First-principles data

β-Ga2O3 (C2/m) with substitutional Te_Ga at a concentration of 1.6×10²¹ cm⁻³ (4.17% of Ga sites), periodic array of neutral dopants, site beside 6 O, at the undoped r2SCAN lattice, site symmetry m, no spin-orbit coupling by HSE06 on r²SCAN geometries (remark: not checked against measurements; another form is close in energy, and other methods may prefer it) => magnetic moment per dopant 1 μB, magnetic moment on Te 0.52 μB, magnetic moment on Te's neighbors 0.26 μB
the aqueous oxidation of the Si-Si bond of Si(OH)3-SiH2BH3⁻ (a cluster model of boron-doped silicon) by peracetic acid, 3 further explicit waters, etchant at 1 mol/L, an alternative to the lowest path found, one-step oxidation by ωB97M-V/C-PCM//B3LYP-D4 (remark: this method missed its lab check) => Gibbs energy barrier at 25 °C (largest rise from the reactants or any minimum reached first) 102.4 kJ/mol
aqueous cleavage of the Si-Ge bond of Si(OH)2-Ge on an edge of a ten-atom cage cut from silicon and capped with H, as on a (100) face, with Si elsewhere (a cluster model of SiGe) by HF, 3 further explicit waters, etchant at 1 mol/L, associative path by PBE0-D3(BJ)/SMD//B3LYP-D4 (remark: this method missed its lab check; ωB97M-V's barriers for Ge and SiGe are far above those from measured etch rates) => Gibbs energy barrier at 25 °C (largest rise from the reactants or any minimum reached first) 53.4 kJ/mol, log10 of the Eyring rate per bond in s⁻¹ (25 °C, 1 mol/L of etchant) 3.4
interstitial H in amorphous In-Si oxide (In:Si = 5:1), mean over sites by HSE06 (relaxed in HSE06) (remark: a learned potential made the glass; not checked against measurements; leaves out levels buried in the valence band, so may be too shallow; some of its traps are shallow in r2SCAN, and may ionise in a larger cell) => filled Kohn-Sham defect level relative to the conduction band minimum (charge -1, as a hydroxyl beside two trapped electrons) -0.86 eV
a-In–Ga–Zn–O with cation ratio In:Ga:Zn = 4:1:1, In atom (bonded to 5 O; 3.99 Å from the defect) at an O vacancy (charge 0; the missing O was bonded to 4 In; nearest metals In at 2.0 Å, In at 2.1 Å, In at 2.5 Å, In at 2.7 Å and Ga at 3.4 Å) by LAK on r²SCAN geometries (remark: such values missed their lab check, which had only other elements; a learned potential made the glass) => quadrupole coupling C_Q of ¹¹⁵In 309 MHz
amorphous Ga2O3, Ga atom (bonded to 5 O at 1.87 to 2.03 Å) (the higher in coupling of 2 such), defect-free, quenched sample 7 by r²SCAN with semicore states (remark: such values missed their lab check; a learned potential made the glass) => quadrupole coupling C_Q of ⁷¹Ga 21.6 MHz
an N vacancy near the interface of Si3N4 on Si(001), 0.5 Å into the Si from interface 2, at a site bonded to 3 Si by HISS (remark: one site in one model; the carrier is trapped on other atoms nearby; its rebonding leaves an atom further out short of a bond; not converged with the cell's size; the same calculation in HSE06 missed its lab check) => effective correlation energy U (charge 0) 0.63 eV
cleavage of Si2H6* into SiH3SiH2* + H* on a Mo3Si(110) slab terminated by Si and pre-covered by 3.7 N(CH3)2 per nm², 1.35 nm² cell by RPBE//rev-vdW-DF2 (remark: the layer rearranges into a higher form than its reference, and a lower one may exist; an adsorbate has partly split; the saddle has no imaginary mode on a rigid slab; the search may have missed a lower arrangement of the layer) => reverse activation barrier from the separately adsorbed products 0.42 eV
a-In–Ga–Zn–O with cation ratio In:Ga:Zn = 2:1:2, O atom (bonded to 1 In, 1 Ga and 2 Zn; 3.71 Å from the defect) at an O vacancy holding one H (charge +1; as H on metal; the missing O was bonded to 2 In and 1 Zn; nearest metals In at 2.0 Å, Zn at 2.1 Å, In at 2.1 Å, Zn at 2.9 Å and Ga at 3.6 Å) by HSE06 on r²SCAN geometries (remark: such values missed their lab check; a learned potential made the glass) => quadrupole coupling C_Q of ¹⁷O -1.28 MHz
single Co adatom on the Al(111) surface alloy with 25 at.% Zr in the outermost layer by r²SCAN+rVV10 (remark: this method missed its lab check on metal adatoms; functionals disagree on its spin; the added element's arrangement is assumed; one such structure, met by chance) => adsorption energy from the free atom, once it has entered or rearranged the surface -4.959 eV
hydroxylated m-HfO2(-111) with terminal and bridging OH coverages of 2.3 and 2.3 nm⁻², Cl atom (bonded to Hf; accepting an H bond from O) of intact adsorbed HfCp2Cl2, coverage 0.76 per nm² by r²SCAN ΔSCF on r²SCAN+rVV10 geometries (remark: not checked against measurements) => core-level Cl 2p3/2 binding-energy shift (relative to Cl bonded to Hf in gaseous HfCp2Cl2) -0.92 eV, initial-state part of the Cl 2p3/2 shift (relative to Cl bonded to Hf in gaseous HfCp2Cl2) -0.01 eV, final-state (screening) part of the Cl 2p3/2 shift (relative to Cl bonded to Hf in gaseous HfCp2Cl2) -0.91 eV
the gas-phase protolysis TiCpCl3 + HI → TiCl3I + CpH by CCSD(T)//ωB97X-D3(BJ) (remark: the same calculation in ωB97M-V missed its lab check on transition metals' reaction enthalpies) => reaction enthalpy at 298 K 42.9 kJ/mol
tetragonal (P42/nmc) HfO2 co-doped with 6.25 at.% Mg and 6.25 at.% Mo (cation basis), stress-free, one quasi-random Hf28Mg2Mo2O64 cell by HSE06 (remark: not checked against measurements; the tetragonal cell is distorted, and is tetragonal only on average) => shortest edge of the pseudocubic cell 5.066 Å, middle edge of the pseudocubic cell 5.075 Å, longest edge of the pseudocubic cell 5.186 Å
cubic Y2O3 (space group Ia-3), interstitial O next to interstitial O, charge -1, spin 1/2, about C1 symmetry, nucleus: O with 4 Y at 2.22 to 2.29 Å, 2.78 Å from the atom with the most spin by PBEsol on HSE06 geometries (remark: this charge is never the stable one) => isotropic ¹⁷O hyperfine coupling a -3.80 MHz, axial ¹⁷O hyperfine coupling b (A∥ = a + 2b) -6.91 MHz, quadrupole coupling eQVzz/h of ¹⁷O -0.77 MHz, net spin on the atom (in its Voronoi cell) 0.044 electrons
fluorine substituting for oxygen in amorphous indium gallium zinc oxide (In:Ga:Zn = 1:3:6), mean over 4 sites with 3 Zn around the defect's anion by HSE06 (remark: a learned potential made the glass; not checked against measurements; a lower hop is often missed; one hop doesn't show how mobile it is) => lowest single-hop barrier (charge +1, F moves to another place) 1.52 eV
polar Pca2_1 Hf0.5Zr0.5O2(001) slab between the Ti faces of two TiN(111) electrodes shorted together, 8 cation planes thick, ordered alloy, rock-salt TiN strained to fit the film, abrupt single-domain model, polarization counted from cubic fluorite, with 1/2 O added and 1/2 H added for each outermost cation at its top interface, polarized toward the top interface, planes counted from the interface that the polarization points away from by r²SCAN+rVV10 (remark: not checked against measurements) => mean cation Bader charge in cation plane 7 2.63 e, mean cation Bader charge in cation plane 8 2.25 e
MgO, Cd_Mg defect, charge +1, spin 1/2, about D2h symmetry, nucleus: O with 6 Mg at 2.09 to 2.12 Å, 2.94 Å from the atom with the most spin, mean of 4 alike by PBEsol on HSE06 geometries => isotropic ¹⁷O hyperfine coupling a -0.52 MHz, axial ¹⁷O hyperfine coupling b (A∥ = a + 2b) -2.40 MHz, quadrupole coupling eQVzz/h of ¹⁷O 0.19 MHz, net spin on the atom (in its Voronoi cell) 0.015 electrons
a-In–Ga–Zn–O with cation ratio In:Ga:Zn = 1:3:2, O atom (neighbours Ga at 1.83 Å (which has 4 O), Ga at 1.89 Å (4 O), Zn at 2.18 Å (5 O), In at 2.50 Å (6 O); 3.86 Å from the defect) at an O vacancy (charge +2; the missing O was bonded to 3 Ga; nearest metals Ga at 1.9 Å, Ga at 2.1 Å, Ga at 2.4 Å, Ga at 3.3 Å and Ga at 3.3 Å) by HSE06 on r²SCAN geometries (remark: such values missed their lab check; a learned potential made the glass; includes a lasting rearrangement of the glass) => quadrupole coupling C_Q of ¹⁷O 3.16 MHz, field-gradient asymmetry η 0.40
α-quartz SiO2, Ge_Si–H_i center, in its lowest form at each charge by HSE06 (remark: not checked against measurements) => change in formation energy at a hydrostatic volume change of -1.5% (charge -1, Fermi level at the valence band top) 116 meV, change in formation energy at a hydrostatic volume change of +1.5% (charge -1, Fermi level at the valence band top) -112 meV, change in formation energy at -2% biaxial strain in the (001) plane (charge -1, Fermi level at the valence band top) 342 meV, change in formation energy at +2% biaxial strain in the (001) plane (charge -1, Fermi level at the valence band top) -325 meV, change in formation energy at -1% strain under uniaxial stress along [100] in the most favourable orientation (charge -1, Fermi level at the valence band top) 41 meV, change in formation energy at +1% strain under uniaxial stress along [100] in the most favourable orientation (charge -1, Fermi level at the valence band top) -110 meV
the reaction Al(CH3CH(CH2)CH3)(EtCp)* → Al(EtCp)* + CH3CH(CH2)CH3* on Al/Ir-terminated IrAl(110) by harmonic transition-state theory on rev-vdW-DF2 (remark: this method missed its lab check on barriers; an adsorbate's ring lies on the surface, and has nearly left its metal; a much lower path may exist) => log10 of the forward rate constant in s⁻¹ (200 °C) -3.2, log10 of the forward rate constant in s⁻¹ (300 °C) -0.1, log10 of the forward rate constant in s⁻¹ (400 °C) 2.0
rutile SnO2, N_O defect, net spin 0 μB at charge +5 and 1 μB at charge +4 by r2SCAN (remark: it has rearranged away from the named sites; the same atoms are lower as another defect; an unsure charge correction; one charge would lose its carrier to a band; such energies were too low in their lab check) => vertical emission energy if radiative (electron capture at charge +5) 0.91 eV, vertical photoionization energy (hole release from charge +5) 0.87 eV
F-terminated Si(111) (one F per surface Si atom), etch step Cl2(g) → Cl (on a further Si) + Cl (on a further Si), with the surface's Si-Si and Si-Si parted, and Si-F formed (the first reaction of Cl2 near the Si-Si back bond of (*Si)SiF3; once the site has reacted with 2 F2), 1.15 nm² cell by r²SCAN+rVV10 (remark: an adsorbed atom starts beneath the surface; so low a frequency is only rough) => lower bound on the transition state's imaginary frequency 93 cm-1
anatase TiO2(001) hydroxylated to 4.7 terminal OH groups/nm², Cl atom (bonded to Ti; accepting an H bond from O; one of 2 alike) of intact adsorbed TiCl4, coverage 0.78 per nm² by PBEsol ΔSCF on r²SCAN+rVV10 geometries (remark: its lab check passed, but had no case like this; the real surface's full reconstruction is left out; a bond of the surface opens) => core-level Cl 2p3/2 binding energy (from the vacuum level of the adsorbate-free surface, calibrated to one measured line) 204.23 eV
O solute at the Σ13 (510)/[001] symmetrical tilt grain boundary of bcc W, one solute atom per 0.77 nm² by r2SCAN (remark: not checked against measurements; the fracture surfaces are metastable) => free-surface segregation energy from an interstitial site in bulk W (negative if bound) (solute left where the cleavage finds it) -5.10 eV
hydroxylated (0001) surface of hexagonal La2O3 with 10.0 OH groups per nm², surface O atom (bonded to H and 3 La, and to Zr of the adsorbate; donating an H bond to O; 0.1 Å below the adsorbate-free surface's top heavy atom) beside the adsorbed product of the step O-Zr(NMe2)3* + H2O → O-Zr(NMe2)2(OH)* + HNMe2 (earlier: Zr(NMe2)4 binds at O-H and loses NMe2 as HNMe2), coverage 0.83 per nm² by PBEsol ΔSCF on r²SCAN+rVV10 geometries (remark: its lab check passed, but had no case like this; one of several forms of this termination; the surface is metastable, as it has a lower form; the product may have lower forms; a little less sure, as it converged slowly) => core-level O 1s binding energy (from the vacuum level of the adsorbate-free surface, calibrated to one measured line) 534.14 eV
β-Si3N4(0001) slab with 6.0 NH2 and 6.0 NH surface sites per nm², reaction N-H* + BMe3 → N-BMe2* + CH4 (first ligand exchange), 1.50 nm² cell by r²SCAN+rVV10 => length of the new B-N bond in the product 1.41 Å
polar orthorhombic (Pca21) ZrO2 with Sc on 12.5% of the cation sites and compensating vacancies on 3.12% of the O sites, (111) film at 0% biaxial strain, one quasi-random Zr28Sc4O62 cell, uniform polarization reversal with oxygen crossing the cation planes, through Pbcm by HSE06 on r²SCAN+rVV10 geometries (remark: not checked against measurements; the polar phase is strongly distorted) => switching barrier 189.3 meV per formula unit
outward N diffusion at RhAl(110) (Al/Rh termination), the most weakly bound atom of an adsorbed layer of 5.3 N atoms/nm² (4 per cell), with the others left on the surface, from its most stable site 2.15 to 4.3 Å deep to that up to 2.15 Å deep by r²SCAN+rVV10 on rescaled rev-vdW-DF2 geometries (remark: not checked against measurements; not the effective barrier, as the route passes a lower minimum that would trap the atom) => energy of the saddle point relative to the starting site (without zero-point energy) 0.80 eV
a-InZnO (In:Zn = 1:3), O atom (bonded to 1 In and 3 Zn; 3.86 Å from the defect) at an O vacancy holding one H (charge +1; as H on metal; the missing O was bonded to 3 In and 1 Zn; nearest metals In at 2.0 Å, In at 2.3 Å, Zn at 2.6 Å, In at 2.7 Å and In at 3.6 Å) by r2SCAN (remark: such values missed their lab check; a learned potential made the glass) => quadrupole coupling C_Q of ¹⁷O 2.40 MHz, field-gradient asymmetry η 0.79
Mg substituting for W in amorphous W4N, mean over sites by r2SCAN (remark: a learned potential made the glass) => Bader charge of Mg 1.58 e, Bader volume of Mg 4.9 Å³, magnetic moment of Mg 0 μB, distance from Mg to its nearest atom 2.37 Å
near-interface V_O, SiO2 on the polar faces of Al0.25Ga0.75N, 2.6 Å into the amorphous SiO2 from interface 1, the metal face, (0001), of Al0.25Ga0.75N against SiO2, at a site bonded to 2 Si by r2SCAN (remark: one site in one model; shallow levels aren't counted) => stable charge with the Fermi level at the VBM of Al0.25Ga0.75N 2 e, stable charge with the Fermi level at the CBM of Al0.25Ga0.75N 0.00 e
a-InZnO (In:Zn = 1:1), Zn atom (bonded to 4 O at 1.91 to 2.03 Å), defect-free, quenched sample 5 by LAK on r²SCAN geometries (remark: such values missed their lab check; a learned potential made the glass) => quadrupole coupling C_Q of ⁶⁷Zn 16.1 MHz